Calculated properties

crystal & space group & case & method & remark & result \\
\hline
diamond cubic Si & Fd-3m & B on Si's site next to Se on Si's site & HSE06 & - & pairing energy ((B_Si–Se_Si)^{+} formed from B_Si^{-} + Se_Si^{2+}, positive = bound) 0.72 eV; pairing energy ((B_Si–Se_Si)^{0} formed from B_Si^{-} + Se_Si^{+}, positive = bound) 0.38 eV \\
Heusler Co2MnSn (110) surface & - & outermost layer Co2MnSn, subsurface Co2MnSn & r²SCAN & - & E_vac − E_F 4.5 eV \\
GaAs & - & Cu–vacancy complex (Cu_Ga–V_As) & HSE06 & shallow levels aren't counted & most positive stable net charge 1 e \\
Pd2PbBi (11-1) surface & Cm & outermost layer Pb, subsurface Pd & r²SCAN & - & E_vac − E_F 4.3 eV \\
Li3As & P63/mmc & (10-11) surface, ending in Li over 2 Li & r²SCAN & - & surface energy 0.7 J m⁻² \\
Ba3SrMo4O16 (001) surface & P1 & outermost layer Ba, subsurface O and O, from the bulk band edges & HSE06 & - & electron affinity 1.0 eV \\
Ba2ZnF6 & I4/mmm & self-localized electron & r²SCAN & - & energy gain upon self-trapping 1.12 eV; E_c − E_t 4.07 eV; strain energy of the distorted lattice 2.87 eV; activation energy for hopping 0.84 eV \\
CaPtO3 & Cmcm & (100) surface, ending in CaPtO3 over CaPtO3, from the bulk band edges & HSE06 & - & electron affinity 2.0 eV \\
InAsS3 & Pnma & Se replacing As, optimal growth conditions for forming the defect & r2SCAN+rVV10 with HSE06 band edges & - & ΔE_f(q = +1) with the Fermi energy at the VBM 0.05 eV; ΔE_f(q = 0) with the Fermi energy at the VBM 0.79 eV; ΔE_f(q = -1) with the Fermi energy at the VBM 1.78 eV \\
CuWO4 & P-1 & neutral O vacancy, under O-rich conditions, 2i site with fractional coordinates 0.16, 0.77, 0.8 & r²SCAN & - & E_form 3.3 eV \\
rhombohedral GeTe & - & Sc replacing Ge, optimal growth conditions for forming the defect & r2SCAN+rVV10 with HSE06 band edges & further charges may be stable & formation energy with the Fermi level at midgap 0.90 eV \\
GaAlP2 & P-4m2 & Ga vacancy & r2SCAN with HSE06 band edges & further charges may be stable & number of unpaired spins in charge state +3 0.00; number of unpaired spins in charge state +1 0.00; number of unpaired spins in charge state -1 2; number of unpaired spins in charge state -2 1; number of unpaired spins in charge state -3 0.00 \\
Ag0.5Cu1.5CdGeS4 & Pmn21 & random alloy & HSE06 & - & computed band-gap energy 1.6 eV \\
GaAl3N4 & Pm & Si replacing Ga, optimal growth conditions for forming the defect & r2SCAN with HSE06 band edges & - & formation energy with the Fermi level at midgap -0.28 eV \\
sinoite (Si2ON2) & - & Zn replacing Si, optimal growth conditions for forming the defect & r2SCAN with HSE06 band edges & - & formation energy with the Fermi level at midgap 2.94 eV \\
Mg2ZnO3 (10-12) surface & P-3m1 & outermost layer Mg2ZnO3, subsurface Mg2ZnO3 & r²SCAN & - & vertical relaxation of surface oxygen (negative towards the centre of the slab) 0.02 Å; vertical relaxation of surface magnesium (negative towards the centre of the slab) -0.03 Å; vertical relaxation of surface zinc (negative towards the centre of the slab) -0.02 Å \\
V3GeC (130) surface & Cmcm & outermost layer Ge, subsurface 3 V & r²SCAN & - & E_vac − E_F 4.5 eV \\
Ca3Al2Si2 & Immm & (011) surface, ending in Ca over Ca and Si & r²SCAN & - & E_vac − E_F 3.0 eV \\
argyrodite-type Ag7TaS6 & Pc & W replacing Ta & DD-RSH-CAM & further charges may be stable & E(+/0) - E_VBM 1.29 eV; donor ionization energy (+/0) 0.67 eV; acceptor ionization energy (0/−) 1.83 eV; E_CBM - E(0/−) 0.14 eV \\
Cs2UO2(P2O7) & Pmmn & Cs vacancy, Wyckoff 4f, x = 0.57, y = 0.25, z = 0.49 & HSE06 & further charges may be stable & acceptor ionization energy (0/−) 0.67 eV; E_CBM - E(0/−) 3.68 eV \\
MoS2 & - & C migration by the interstitial mechanism, bulk 2H, charge 0 & HSE06 & this method missed its lab check & migration energy barrier E_m within the (0 0 1) plane 2.11 eV \\
AgCd2AlO4 & I-42m & F replacing O, host decomposition products as atomic reservoirs & r2SCAN with HSE06 band edges & - & ΔE_f(q = +1) with the Fermi energy at the VBM -0.66 eV; ΔE_f(q = 0) with the Fermi energy at the VBM 0.68 eV \\
monoclinic HfO2 & - & H–N complex (H_i–N_i) & HSE06 & H_i–N_i(-2) can rearrange into a lower defect; the host may rearrange around H_i–N_i(-2); H_i–N_i can rearrange into a lower defect & E(0/2−) - E_VBM 3.32 eV; E_CBM - E(0/2−) 2.36 eV \\
Cs2I4O11 & P2_1/c & Sr replacing Cs, 4e (0.37, 0.25, 0.43) & HSE06 & - & E(+/−) - E_VBM 2.63 eV; E_CBM - E(+/−) 1.70 eV \\